Computed values

crystal & symmetry & system & theory & remark & result \\
\hline
ordered Mg$_{0.25}$Cd$_{0.5}$Zn$_{0.25}$Se & P1 & - & TM & - & m$_e$* 0.12 m₀ \\
AuIn$_2$ & Pnma & - & SOGGA11 & - & near-Fermi-level density of states (DOS, window half-width ≈ 0.4 eV) 0.378 states/eV per atom \\
Ca$_2$MgO$_6$Rh & R$\bar{3}$ & - & DFT (r2SCAN) & - & net magnetic moment μ 0.3 μB per atom \\
Mg$_5$Y$_3$ & I4/mmm & - & DFT (r2SCAN) & - & near-Fermi-level density of states (DOS, window half-width ≈ 0.2 eV) 0.690 states/eV per atom \\
hexagonal boron nitride & - & +1.5% uniaxial deformation along [1$\bar{1}$00] & r²SCAN+rVV10 & - & mean lateral strain ε$_{lat}$ -0.091 % \\
ScB4P5 & I-4 & - & hybrid DFT (HSE06) & - & m$_e$* 0.59 m₀ \\
EuRuAs & P4/nmm & - & r²SCAN+D3(BJ) & - & near-Fermi-level density of states (DOS, window half-width ≈ 0.2 eV) 0.778 states/eV per atom; spin polarisation near the Fermi level 40.77 %; G$_{VRH}$ 52.19 GPa; E$_{VRH}$ 128.0 GPa; elastic modulus C$_{11}$ 179.9 GPa; elastic modulus C$_{12}$ 60.72 GPa \\
CuIn$_3$Sc$_2$ & P3m1 & - & PET-OMAD-S (machine-learned potential) & - & minimum optical phonon frequency ω$_{min}$ at the Γ point (imaginary modes negative) 83.53 cm-1 \\
ordered Ba$_{0.5}$Ca$_{0.5}$Te & P4/mmm & lattice fixed to that of BaSrTe$_2$ & DFT (PBEsol) & - & elastic modulus C$_{33}$ 65.51 GPa; elastic modulus C$_{44}$ 13.33 GPa; VRH Poisson's ratio 0.234; polycrystalline longitudinal sound velocity 3.371 km/s; polycrystalline shear wave velocity 1.987 km/s; Debye temperature Θ$_D$ from the average sound velocity 193.0 K \\
WTeO6 & Cmmm & +0.8% biaxial strain in the (100) plane & DFT (PBEsol) & - & calculated VBM–CBM gap 1.0 eV \\
Na$_2$Se$_2$Sr & P$\bar{3}$m1 & - & DFT (PBEsol) & - & volume 27 Å³ per atom \\
Co$_2$Si$_3$W & P$\bar{4}$m2 & (001) in-plane biaxial strain of +0.8% & r²SCANh & - & calculated smallest direct gap 1.186 eV \\
EuNi$_4$Sb$_2$ & I4/mcm & - & HSE12s & doubtful: it includes the strain energy of another functional's geometry & total energy with respect to the R$\bar{3}$m structure 46.21 meV per atom \\
cyclododecasulfur (sulfur) & - & (001) in-plane biaxial strain of -3% & GW (G0W0@r²SCAN) & - & calculated smallest direct gap 3.589 eV \\
CoRu$_5$Sn$_6$ & C2/m & +2.4% biaxial strain parallel to (001), zero out-of-plane strain & hybrid DFT (HSE06) & doubtful: the cell isn't fully relaxed & net magnetic moment μ 0.4 μB per atom \\
copper tantalum selenide & I$\bar{4}$2m & - & PET-OMat-S (machine-learned potential) & - & G$_{VRH}$ 16.86 GPa; E$_{VRH}$ 46.53 GPa; elastic modulus C$_{11}$ 80.40 GPa; elastic modulus C$_{12}$ 57.30 GPa; elastic modulus C$_{13}$ 56.82 GPa; elastic modulus C$_{33}$ 80.31 GPa \\
ordered CrSCl$_{0.5}$I$_{0.5}$ & Pmm2 & - & r²SCAN+rVV10 & - & volume 23 Å³ per atom \\
SrVF6 & Fm-3m & - & PET-OMat-S (machine-learned potential) & - & compression modulus 49 GPa \\
Cd$_2$MgSSe$_2$ & Imm2 & - & hybrid DFT (HSE06) & - & calculated VBM–CBM gap 2.2 eV \\
Hg$_5$MgS$_2$Te$_4$ & P3m1 & - & DFT (PBEsol) & - & minimum optical phonon frequency ω$_{min}$ at the Γ point (imaginary modes negative) 14.03 cm-1 \\
Cd$_2$LaNi & Cmcm & - & hybrid DFT (HSE06) & - & near-Fermi-level density of states (DOS, window half-width ≈ 0.2 eV) 0.356 states/eV per atom \\
AgCr$_3$O$_8$ & C2/m & - & hybrid DFT (HSE06) & - & net magnetic moment μ 0.2 μB per atom \\
Hf$_2$S$_2$Se$_4$V & Cm & (001) in-plane biaxial strain of -1% & HSE06+D3(BJ) & - & net magnetic moment μ 0.2 μB per atom \\
ordered Mg$_{0.4}$Cd$_{0.2}$Hg$_{0.4}$Te & F222 & - & CAM-B3LYP & - & calculated VBM–CBM gap 3.8 eV \\